Calculated properties

When an antiparallel bilayer of GaSe-type AlSe on PtSe$_{2}$ in AbC BaaB stacking (stacking order: bottom → top, anions: uppercase, in-plane lattices: strained to match) is calculated with r²SCAN+rVV10 (remark: not checked against measurements), the VBM relative to the vacuum level above (at 0.24 of the way from Γ to K) is -5.630 eV, the layer-projected weight of the valence band maximum (VBM) on layer 1 from the bottom is 64 %, the layer-projected weight of the valence band maximum (VBM) on layer 2 from the bottom is 36 %, the E$_{C}$ − E$_{vac}$ (vacuum above, CBM at k = Γ + 0.48(M − Γ)) is -4.225 eV, the layer 1 character of the conduction-band minimum (bottom layer = 1) is 97 % and the layer 2 character of the conduction-band minimum (bottom layer = 1) is 3 %.
We ran rev-vdW-DF2 with spin-orbit coupling on an antiparallel bilayer of GaSe-type AlSe on HfSe2 in AbC AccA stacking (sites lettered from the bottom, anions in capitals, strained to a common lattice) (remark: not checked against measurements) and found that its zone-center VBM energy with the top-side vacuum level set to zero is -5.433 eV, its layer-projected weight of the valence band maximum (VBM) on layer 1 from the bottom is 100 %, its layer-projected weight of the valence band maximum (VBM) on layer 2 from the bottom is 0.00 %, its CBM energy at the M point referenced to the top-surface vacuum level is -5.096 eV, its layer 1 character of the conduction-band minimum (bottom layer = 1) is 99 % and its layer 2 character of the conduction-band minimum (bottom layer = 1) is 1 %.
We ran DFT (LDA) on parallel CdI$_{2}$-type ZnCl$_{2}$-on-PtS$_{2}$ bilayer, AbC AbC stacked (stacking order: bottom → top, anions: uppercase, in-plane lattices: strained to match) (remark: not checked against measurements) and found that its valence band maximum with respect to the top-surface vacuum level is -6.213 eV and its conduction band edge E$_{c}$ relative to the vacuum level on the upper side is -4.474 eV.
We ran DFT (LDA) on SnSSe stacked AbC BaC on a ZrS$_{2}$ layer, its Se side down and S side up (Se-Sn-S) (stacking order: bottom → top, anions: uppercase, in-plane lattices: strained to match) (remark: not checked against measurements) and found that its valence band maximum with respect to the top-surface vacuum level is -6.281 eV and its conduction band edge E$_{c}$ relative to the vacuum level on the upper side is -5.816 eV.
We ran r²SCAN+rVV10 on 6-layer WS$_{2}$ with AbA BcB CaC AbA CaC AbA stacking (sites labeled bottom to top, uppercase for anions and lowercase for cations) (remark: not checked against measurements) and found that its zone-center VBM energy with the top-side vacuum level set to zero is -5.343 eV, its layer-projected weight of the valence band maximum (VBM) on layer 1 from the bottom is 1 %, its layer-projected weight of the valence band maximum (VBM) on layer 2 from the bottom is 7 %, its layer-projected weight of the valence band maximum (VBM) on layer 3 from the bottom is 25 %, its layer-projected weight of the valence band maximum (VBM) on layer 4 from the bottom is 39 % and its layer-projected weight of the valence band maximum (VBM) on layer 5 from the bottom is 23 %.
We ran r²SCAN+rVV10 on PtSSe stacked AbC AcB on a HfS$_{2}$ layer, its Se side down and S side up (Se-Pt-S) (stacking order: bottom → top, anions: uppercase, in-plane lattices: strained to match) (remark: not checked against measurements) and found that its VBM relative to the vacuum level above (at 0.41 of the way from Γ to K) is -6.670 eV, its layer-projected weight of the valence band maximum (VBM) on layer 1 from the bottom is 1 %, its layer-projected weight of the valence band maximum (VBM) on layer 2 from the bottom is 99 %, its CBM energy at the M point referenced to the top-surface vacuum level is -5.874 eV, its layer 1 character of the conduction-band minimum (bottom layer = 1) is 99 % and its layer 2 character of the conduction-band minimum (bottom layer = 1) is 1 %.
We ran rev-vdW-DF2 on parallel-stacked bilayer WGe$_{2}$N$_{4}$ (AbBcBbA BcCaCcB) (sites labeled bottom to top, uppercase for anions and lowercase for cations) (remark: not checked against measurements) and found that its valence band maximum with respect to the top-surface vacuum level is -5.390 eV and its conduction band edge E$_{c}$ relative to the vacuum level on the upper side is -4.242 eV.